First-principles data

With r2SCAN+rVV10, we obtain for C7H2NBr2Cl (P21/m) a mean Bader basin volume (C) of 9.8 Å³, a mean Bader basin volume (H) of 5.9 Å³, a mean Bader basin volume (N) of 21.6 Å³, a mean Bader basin volume (Br) of 34.9 Å³ and a mean Bader basin volume (Cl) of 28.4 Å³.

With r2SCAN+U, we obtain for NaLi2UCl6 (R3) a mean Bader basin volume (Na) of 9.5 Å³, a mean Bader basin volume (Li) of 3.8 Å³, a mean Bader basin volume (U) of 22.3 Å³ and a mean Bader basin volume (Cl) of 33.1 Å³.

Calculations on TeAt (C2/m) with r2SCAN+rVV10 yield a mean Bader basin volume (Te) of 34.1 Å³ and a mean Bader basin volume (At) of 46.9 Å³.

With DFT (r2SCAN), we obtain for Na4MgTeO6 (C2) a mean Bader basin volume (Na) of 7.8 Å³, a mean Bader basin volume (Mg) of 4.8 Å³, a mean Bader basin volume (Te) of 8.8 Å³ and a mean Bader basin volume (O) of 15.4 Å³.

With DFT (r2SCAN), we obtain for Pd6Cu2Ge (C2/m) a mean Bader basin volume (Pd) of 15.4 Å³, a mean Bader basin volume (Cu) of 11.1 Å³ and a mean Bader basin volume (Ge) of 12.8 Å³.

With DFT (r2SCAN), we obtain for ZrNbC2 (R-3m) a mean Bader basin volume (Zr) of 11.2 Å³, a mean Bader basin volume (Nb) of 11.2 Å³ and a mean Bader basin volume (C) of 13.0 Å³.

With DFT (r2SCAN), we obtain for CaNi2Ga (R-3m) a mean Bader basin volume (Ca) of 15.0 Å³, a mean Bader basin volume (Ni) of 18.4 Å³ and a mean Bader basin volume (Ga) of 19.5 Å³.

With DFT (r2SCAN), we obtain for CoPd3As2 (Ibam) a mean Bader basin volume (Co) of 10.4 Å³, a mean Bader basin volume (Pd) of 16.4 Å³ and a mean Bader basin volume (As) of 15.3 Å³.

Calculations on SrAu3Be (P4/nmm) with DFT (r2SCAN) yield a mean Bader basin volume (Sr) of 17.8 Å³, a mean Bader basin volume (Au) of 26.5 Å³ and a mean Bader basin volume (Be) of 2.8 Å³.

With DFT (r2SCAN), we obtain for Mg3Si2 (C2/c) a mean Bader basin volume (Mg) of 6.9 Å³ and a mean Bader basin volume (Si) of 37.4 Å³.

With DFT (r2SCAN), we obtain for Ba2Ti3Nb4O18 (P21/c) a mean Bader basin volume (Ba) of 23.4 Å³, a mean Bader basin volume (Ti) of 7.0 Å³, a mean Bader basin volume (Nb) of 9.1 Å³ and a mean Bader basin volume (O) of 13.3 Å³.

Calculations on Rb2PbInCl5 (Cmc2_1) with r2SCAN+rVV10 yield a mean Bader basin volume (Rb) of 28.7 Å³, a mean Bader basin volume (Pb) of 24.0 Å³, a mean Bader basin volume (In) of 32.8 Å³ and a mean Bader basin volume (Cl) of 34.2 Å³.

With DFT (r2SCAN), we obtain for Pd12Cu3Au (P4/mmm) a mean Bader basin volume (Pd) of 15.1 Å³, a mean Bader basin volume (Cu) of 11.2 Å³ and a mean Bader basin volume (Au) of 17.0 Å³.

Calculations on Sc2TiMnSi2 (P-4m2) with DFT (r2SCAN) yield a mean Bader basin volume (Sc) of 11.9 Å³, a mean Bader basin volume (Ti) of 11.2 Å³, a mean Bader basin volume (Mn) of 15.6 Å³ and a mean Bader basin volume (Si) of 26.8 Å³.

Calculations on GaVO3 (Cmcm) with r2SCAN+U yield a mean Bader basin volume (Ga) of 8.2 Å³, a mean Bader basin volume (V) of 8.1 Å³ and a mean Bader basin volume (O) of 11.4 Å³.

Calculations on BaSrMo2O8 (I-4m2) with DFT (r2SCAN) yield a mean Bader basin volume (Ba) of 23.4 Å³, a mean Bader basin volume (Sr) of 17.7 Å³, a mean Bader basin volume (Mo) of 11.3 Å³ and a mean Bader basin volume (O) of 19.0 Å³.

Calculations on Mg6RhAg5 (Immm) with DFT (r2SCAN) yield a mean Bader basin volume (Mg) of 6.0 Å³, a mean Bader basin volume (Rh) of 31.7 Å³ and a mean Bader basin volume (Ag) of 28.2 Å³.

Calculations on YHf2Zr3N6 (C2/m) with DFT (r2SCAN) yield a mean Bader basin volume (Y) of 12.0 Å³, a mean Bader basin volume (Hf) of 11.1 Å³, a mean Bader basin volume (Zr) of 11.8 Å³ and a mean Bader basin volume (N) of 12.9 Å³.

Calculations on Na2ScInSe4 (P2/m) with DFT (r2SCAN) yield a mean Bader basin volume (Na) of 9.6 Å³, a mean Bader basin volume (Sc) of 10.9 Å³, a mean Bader basin volume (In) of 16.5 Å³ and a mean Bader basin volume (Se) of 35.5 Å³.

Calculations on CsAl3(Se2O5)3(SeO3)2 (P-62c) with DFT (r2SCAN) yield a mean Bader basin volume (Cs) of 38.2 Å³, a mean Bader basin volume (Al) of 3.2 Å³, a mean Bader basin volume (Se) of 14.6 Å³ and a mean Bader basin volume (O) of 15.2 Å³.

With DFT (r2SCAN), we obtain for JDF-L1 (Na2TiSi4O11·2H2O) a mean Bader basin volume (Na) of 8.7 Å³, a mean Bader basin volume (Ti) of 7.8 Å³, a mean Bader basin volume (H) of 2.2 Å³, a mean Bader basin volume (Si) of 2.7 Å³ and a mean Bader basin volume (O) of 18.2 Å³.

Calculations on Sr2Cu4InSn3 (P-4m2) with DFT (r2SCAN) yield a mean Bader basin volume (Sr) of 19.5 Å³, a mean Bader basin volume (Cu) of 18.7 Å³, a mean Bader basin volume (In) of 24.2 Å³ and a mean Bader basin volume (Sn) of 27.4 Å³.

Calculations on ZrTi4Cu (P4/mmm) with DFT (r2SCAN) yield a mean Bader basin volume (Zr) of 22.7 Å³, a mean Bader basin volume (Ti) of 15.1 Å³ and a mean Bader basin volume (Cu) of 18.3 Å³.

With DFT (r2SCAN), we obtain for La6Fe9Al4As (I4/mcm) a mean Bader basin volume (La) of 27.4 Å³, a mean Bader basin volume (Fe) of 15.1 Å³, a mean Bader basin volume (Al) of 17.5 Å³ and a mean Bader basin volume (As) of 35.1 Å³.